First-principles data

## LiBeB4N5 [Cmcm]
r²SCAN results
calculated density: 2.10 g/cm^3
signed distance to the hull of all other phases (positive above): 19 meV/atom
cohesive energy (E_coh): 6.18 eV/atom